Computed values

SiO2 (Ima2), neutral O vacancy (site 3 of 3), 48-atom cell, O-rich by r2SCAN => formation energy 5.63 eV
BN (P-6m2), two-dimensional crystal, 1 monolayer by rev-vdW-DF2 => cleavage energy 0.34 J/m2